DFT results

Crystal	Space group	System	Theory	Nearest-neighbour distance d$_{NN}$ of O (neighbour: Al), charge -1 [angstrom]	O off-site displacement, q = -1 [angstrom]
ordered AlSb$_{0.75}$As$_{0.25}$	P-43m, cubic	O-for-As substitution (O$_{\mathrm{As}}$), an ordered alloy	r2SCAN+rVV10	1.85	0.89